First-principles data

crystal	symmetry	case	functional	calculated E_gap [eV]
NaAg₂TlSe₂	P3̄m1, trigonal	(112̄0)-oriented surface, 11.1 Å film	SCAN	0.73